## the gas-phase dissociative ionization e⁻ + ZrCl3(O2CH) → ZrCl2(O2CH) + Cl⁺ + 2 e⁻
CCSD(T)//ωB97X-D3(BJ) results
remark: not checked against measurements
thermodynamic threshold energy at 0 K: 17.62 eV

## perovskite CaTiO3 with 2 Gd for Ca and 1 Ca vacancy in 8 formula units, lowest arrangement found, stress-free, space group Pm, pseudocubic axes a ≤ b ≤ c, single domain at 0 K and fixed strain
LDA results
remark: the same calculation in r2SCAN+rVV10 missed its lab check; the perovskite cell's tilts and polarity may come from its cation order; the cell is polar, so this may be a frozen ferroelectric's response; r2SCAN+rVV10 overestimates undoped CaTiO3's permittivity
average total (electronic + ionic) dielectric constant: 81.6
static dielectric constant ε0 in the a direction: 84.5
b-axis static dielectric constant: 95.4
c-axis static κ: 64.9

## Co(CH₂CHCH₂)(CO)₂(a) → Co(CH₂CHCH₂)(CO)(a) + CO(a), CoSi₂(110), Co/Si termination
r2SCAN+rVV10//rev-vdW-DF2 results
remark: this method puts whole depositions too far uphill
ΔE_rxn (species adsorbed separately): -0.44 eV

## CuI adsorbed on Al-terminated θ-CuAl2(001) precovered with 19.2 H per nm², 1.46 nm² cell
r2SCAN+rVV10//rev-vdW-DF2 results
remark: the same calculation in rev-vdW-DF2 missed its lab check on clean surfaces
adsorption energy, with more negative values meaning stronger binding: -4.02 eV
coverage-induced change in adsorption energy from the clean surface (positive if weaker): -0.52 eV

## substitutional Ir on one Al site 2.9 Å below the Al-terminated NiAl(100) surface
RPBE on rescaled rev-vdW-DF2 geometries results
remark: the same calculation in rev-vdW-DF2 missed its lab check on pure metals; the clean slab may be magnetic
substitution energy of Ir for Al relative to bulk Ir and bulk Al: 0.66 eV

## Sn(NMe2)4 adsorbed on fluorinated bixbyite Y2O3(111), with 3.1 bridging F per nm², adsorbed without dissociation, 0.52/nm²
r2SCAN+rVV10 results
surface distortion energy: 0.51 eV
adsorbate contribution to the deformation energy: 1.31 eV
interaction energy (E_int) of the distorted fragments, adsorbate and surface: -4.21 eV
Ec^nl contribution to E_ads: -0.95 eV

## hafnium zirconium oxide (HfZrO₄) (space group Pc, No. 7), carbon incorporated on the oxygen sublattice next to tungsten incorporated on the hafnium sublattice (CO–WHf), atomically ordered alloy, global-minimum geometry for each charge state q
r2SCAN results
remark: not checked against measurements
lowest eigenvalue of the elastic dipole tensor in charge state 0 (positive for lattice expansion): -3.8 eV
intermediate eigenvalue of the elastic dipole tensor in charge state 0 (positive for lattice expansion): -0.4 eV
largest principal value of the elastic dipole tensor in charge state 0 (positive for lattice expansion): 4.2 eV

## iridium silicide (IrSi) (space group Pnma, No. 62), beryllium incorporated on the iridium sublattice (BeIr)
PBEsol on r2SCAN geometries results
remark: not checked against measurements
Be impurity formation energy, referenced to bulk Be and bulk Ir: 1.10 eV

## gaseous CuFCl, name: chlorofluorocopper
binary-encounter-Bethe (BEB) theory on G0W0 levels//ωB97X-D3(BJ) results
remark: not checked against measurements
total electron-impact ionization cross section Q_ion(100 eV): 7.40 Å²
total electron-impact ionization cross section Q_ion(200 eV): 6.57 Å²
total electron-impact ionization cross section Q_ion(500 eV): 4.37 Å²
total electron-impact ionization cross section Q_ion(1000 eV): 2.83 Å²

## pristine Cu(111), C atom (bonded to O and 3 C) of intact adsorbed tBuOH, adsorbed at an areal density of 1.14/nm²
r2SCAN on r2SCAN+rVV10 geometries results
remark: the hole is probably overscreened in this small cell
Bader charge of C with the core hole (hole charge included): -0.61 e
Bader electron gain ΔN of the adsorbate in response to core ionization (overestimates the transferred charge): 0.36

## freestanding 2H-phase WS₂ monolayer with one W atom replaced by Ta under 4% in-plane biaxial tension
HSE06 results
remark: depends on the cell's size; such values missed their lab check
(+1/0) thermodynamic transition level above the valence band edge: -0.23 eV
(+1/0) thermodynamic transition level below the conduction band edge: 1.61 eV
CTL (+1/0) w.r.t. vacuum: -6.12 eV

## rhombohedral LaAlO3 (space group R-3c), vacancy of La, net spin 4 μB at charge +1 and 3 μB at charge 0
HSE06 + one-dimensional multiphonon theory results
remark: the spin is unsure; a real capture probably passes through an excited state; from an extrapolated curve; such values missed their lab check badly, and real capture can be far faster
hole capture cross section by direct multiphonon emission at 300 K for the defect in charge state 0: 1e-16 cm²
hole capture cross section by direct multiphonon emission at 150 K for the defect in charge state 0: 2.6e-17 cm²
hole capture cross section by direct multiphonon emission at 450 K for the defect in charge state 0: 2.1e-16 cm²
hole capture coefficient Cp at 300 K by direct multiphonon capture, initial charge state 0: 7.4e-10 cm³/s
local Arrhenius activation energy of the cross-section for capturing a hole at charge 0, near 300 K: 0.05 eV

## bare tetragonal SrTiO3(001), SrO-ended, ordered monolayer of the thiol C10H5F17S (R-SH → RS* + H*, R = 1H,1H,2H,2H-perfluorodecyl, H* on a surface anion), Γ = 1.65 molecules nm⁻², 1/cell
optB88-vdW on rev-vdW-DF2 geometries results
remark: not checked against measurements
reaction energy per molecule relative to the uncoated surface and gas-phase molecules (negative = favorable): -2.82 eV

## baddeleyite-type HfO₂, niobium incorporated on the hafnium sublattice next to silicon incorporated on the hafnium sublattice (NbHf–SiHf), spin-1/2 center with charge 0 and roughly C1 symmetry
r2SCAN on HSE06 geometries results
combined contribution of all hafnium atoms to the net spin magnetisation: 0.07 electrons
combined contribution of all niobium atoms to the net spin magnetisation: 0.74 electrons
combined contribution of all oxygen atoms to the net spin magnetisation: 0.20 electrons
combined contribution of all silicon atoms to the net spin magnetisation: 0.00 electrons

## beta-SiC, interstitial manganese atom (Mnᵢ), charge state +2, 5 unpaired electrons
r2SCAN + T-matrix results
remark: not checked against measurements; the defect's scattering is probably a little low; a charged defect's resonance can depend on the cell's size; leaves out scattering by the defect's spin or reorientation
lowest phonon resonance frequency (sharp or broad resonance) in the scattering phase shifts: 6.7 THz

## the gas-phase dissociative ionization e⁻ + WCl5(thf) → WCl4(thf) + Cl⁺ + 2 e⁻, thf: tetrahydrofuran
r2SCAN-D4//ωB97X-D3(BJ) results
remark: not checked against measurements
thermodynamic threshold energy at 0 K: 16.06 eV